Compound, Space group, System, Method, Result
BaPbI, R-3m, -, rev-vdW-DF2, lowest zone-centre optic mode frequency (negative when imaginary) 35.30 cm^-1
monoclinic Mg2Cd2Hg2TeS5, "C2, monoclinic", -1.5% uniaxial deformation along [010], GGA-PBEsol, lowest zone-centre optic mode frequency (negative when imaginary) 20.83 cm^-1
monoclinic KPS, "P2_1/m, monoclinic", -, DFT-LDA, lowest zone-centre optic mode frequency (negative when imaginary) -170.7 cm^-1
cubic Hf-Ru-Sn compound HfRuSn, "F-43m, cubic", -, PET-OMat-S (machine-learned potential), lowest zone-centre optic mode frequency (negative when imaginary) 124.2 cm^-1
rhombohedral lead tin sulfide PbSnS2, "R-3m, rhombohedral", +1% (0001) biaxial strain, GGA-PBEsol, lowest zone-centre optic mode frequency (negative when imaginary) 26.14 cm^-1
tetragonal Ta-Pd compound Ta4Pd, "I4/mmm, tetragonal", -, PET-MAD-S 1.6 (machine-learned potential), lowest zone-centre optic mode frequency (negative when imaginary) 85.65 cm^-1
trigonal sodium strontium indium fluoride NaSrInF6, "P312, trigonal", pressure: 5 GPa, GGA-PBEsol, lowest zone-centre optic mode frequency (negative when imaginary) -29.19 cm^-1; ⟨ε∞⟩ 2.184; long-wavelength refractive index n∞ averaged over polarisation directions 1.478; birefringence (ne − no) -0.015
tetragonal Hf-Cu compound HfCu, "P4/nmm, tetragonal", -, SOGGA, lowest zone-centre optic mode frequency (negative when imaginary) 124.7 cm^-1